At the transition-state theory on r2SCAN+rVV10 level, a single Al adatom at an A step (with a square microfacet), with Ta in every second site of its edge, of Al(111) (remark: this method missed its lab check on barriers; a lower route may have been missed; a lower site may have been missed; the adatom is metastable, as it's lower once it enters or rearranges the surface; probably depends on the cell's size; the added element's arrangement is assumed) shows a rate per path of descending the step by a hop (25 °C) of 2.8e+09 s⁻¹, a rate per path of descending the step by a hop (100 °C) of 1.3e+10 s⁻¹, a rate per path of descending the step by a hop (250 °C) of 7.9e+10 s⁻¹ and a rate per path of descending the step by a hop (400 °C) of 2.1e+11 s⁻¹.

At the transition-state theory on PBEsol with r2SCAN+rVV10's prefactor level, the isolated Fe adatom on Au(111) at an A step (square microfacet) (remark: the same calculation in r2SCAN+rVV10 missed its lab check on barriers; the adatom is metastable, as it's lower once it enters or rearranges the surface) shows a rate per path of descending the step by a hop (25 °C) of 610 s⁻¹, a rate per path of descending the step by a hop (100 °C) of 55000 s⁻¹, a rate per path of descending the step by a hop (250 °C) of 9.4e+06 s⁻¹ and a rate per path of descending the step by a hop (400 °C) of 1.6e+08 s⁻¹.

According to transition-state theory on r2SCAN+rVV10, the isolated Au adatom on Re(0001) at an A step (square microfacet) (remark: this method missed its lab check on barriers) has a rate per path of descending the step by a hop (25 °C) of 1.2e+09 s⁻¹, a rate per path of descending the step by a hop (100 °C) of 4.7e+09 s⁻¹, a rate per path of descending the step by a hop (250 °C) of 2.3e+10 s⁻¹ and a rate per path of descending the step by a hop (400 °C) of 5.6e+10 s⁻¹.

At the transition-state theory on PBEsol with r2SCAN+rVV10's prefactor level, an isolated Ta adatom at the B-type step (triangular microfacet) on Ir(111) (remark: the same calculation in r2SCAN+rVV10 missed its lab check on barriers) shows a rate per path of descending the step by a hop (25 °C) of 2.5e-05 s⁻¹, a rate per path of descending the step by a hop (100 °C) of 0.065 s⁻¹, a rate per path of descending the step by a hop (250 °C) of 530 s⁻¹ and a rate per path of descending the step by a hop (400 °C) of 77000 s⁻¹.

At the transition-state theory on PBEsol with r2SCAN+rVV10's prefactor level, an isolated Bi adatom at the B-type step (triangular microfacet) on Ag(111) (remark: the same calculation in r2SCAN+rVV10 missed its lab check on barriers) shows a rate per path of descending the step by a hop (25 °C) of 2.9 s⁻¹, a rate per path of descending the step by a hop (100 °C) of 610 s⁻¹, a rate per path of descending the step by a hop (250 °C) of 270000 s⁻¹ and a rate per path of descending the step by a hop (400 °C) of 8e+06 s⁻¹.

According to transition-state theory on PBEsol, a single Ag adatom at an A step (with a square microfacet) of Hf(0001) (remark: the same calculation in r2SCAN+rVV10 missed its lab check on barriers) has a rate per path of descending the step by a hop (25 °C) of 230 s⁻¹, a rate per path of descending the step by a hop (100 °C) of 21000 s⁻¹, a rate per path of descending the step by a hop (250 °C) of 3.8e+06 s⁻¹ and a rate per path of descending the step by a hop (400 °C) of 6.6e+07 s⁻¹.

According to transition-state theory on r2SCAN+rVV10 with RPBE's prefactor, a single In adatom at an A step (with a square microfacet) of Ni(111) (remark: this method missed its lab check on barriers) has a rate per path of descending the step by a hop (25 °C) of 2.6e+07 s⁻¹, a rate per path of descending the step by a hop (100 °C) of 2e+08 s⁻¹, a rate per path of descending the step by a hop (250 °C) of 2e+09 s⁻¹ and a rate per path of descending the step by a hop (400 °C) of 7e+09 s⁻¹.

According to transition-state theory on PBEsol with r2SCAN+rVV10's prefactor, the isolated Ni adatom on Cu(111) at an A step (square microfacet) (remark: the same calculation in r2SCAN+rVV10 missed its lab check on barriers) has a rate per path of descending the step by a hop (25 °C) of 0.0050 s⁻¹, a rate per path of descending the step by a hop (100 °C) of 4.4 s⁻¹, a rate per path of descending the step by a hop (250 °C) of 10000 s⁻¹ and a rate per path of descending the step by a hop (400 °C) of 750000 s⁻¹.

According to transition-state theory on PBEsol, an isolated Pt adatom at the B-type step (triangular microfacet) on Rh(111) (remark: the same calculation in r2SCAN+rVV10 missed its lab check on barriers) has a rate per path of descending the step by a hop (25 °C) of 510 s⁻¹, a rate per path of descending the step by a hop (100 °C) of 40000 s⁻¹, a rate per path of descending the step by a hop (250 °C) of 5.7e+06 s⁻¹ and a rate per path of descending the step by a hop (400 °C) of 9e+07 s⁻¹.

At the transition-state theory on PBEsol level, an isolated Ni adatom at the B-type step (triangular microfacet) on Zr(0001) (remark: the same calculation in r2SCAN+rVV10 missed its lab check on barriers; the adatom is metastable, as it's lower once it enters or rearranges the surface) shows a rate per path of descending the step by a hop (25 °C) of 4.9e-11 s⁻¹, a rate per path of descending the step by a hop (100 °C) of 1.9e-06 s⁻¹, a rate per path of descending the step by a hop (250 °C) of 0.32 s⁻¹ and a rate per path of descending the step by a hop (400 °C) of 250 s⁻¹.

At the transition-state theory on PBEsol level, a lone Mn adatom at a step of Ta(110) whose edge runs along a close-packed row (remark: the same calculation in r2SCAN+rVV10 missed its lab check on barriers; functionals disagree on its spin) shows a rate per path of descending the step by a hop (25 °C) of 6.8e-06 s⁻¹, a rate per path of descending the step by a hop (100 °C) of 0.023 s⁻¹, a rate per path of descending the step by a hop (250 °C) of 250 s⁻¹ and a rate per path of descending the step by a hop (400 °C) of 42000 s⁻¹.

According to transition-state theory on RPBE with PBEsol's prefactor, an isolated Sb adatom at the B-type step (triangular microfacet) on Pd(111) (remark: the same calculation in r2SCAN+rVV10 missed its lab check on barriers; the slab's magnetism may be an artefact) has a rate per path of descending the step by a hop (25 °C) of 0.61 s⁻¹, a rate per path of descending the step by a hop (100 °C) of 200 s⁻¹, a rate per path of descending the step by a hop (250 °C) of 150000 s⁻¹ and a rate per path of descending the step by a hop (400 °C) of 5.9e+06 s⁻¹.

According to transition-state theory on PBEsol, an isolated Hf adatom at the B-type step (triangular microfacet) on Pt(111) (remark: the same calculation in r2SCAN+rVV10 missed its lab check on barriers; the adatom is metastable, as it's lower once it enters or rearranges the surface) has a rate per path of descending the step by a hop (25 °C) of 0.24 s⁻¹, a rate per path of descending the step by a hop (100 °C) of 94 s⁻¹, a rate per path of descending the step by a hop (250 °C) of 83000 s⁻¹ and a rate per path of descending the step by a hop (400 °C) of 3.6e+06 s⁻¹.

According to transition-state theory on r2SCAN+rVV10 with PBEsol's prefactor, a lone Ag adatom at a step of Nb(110) whose edge runs along a close-packed row (remark: this method missed its lab check on barriers; the program warned about an electronic state; the slab's magnetism may be an artefact) has a rate per path of descending the step by a hop (25 °C) of 1100 s⁻¹, a rate per path of descending the step by a hop (100 °C) of 72000 s⁻¹, a rate per path of descending the step by a hop (250 °C) of 8.4e+06 s⁻¹ and a rate per path of descending the step by a hop (400 °C) of 1.2e+08 s⁻¹.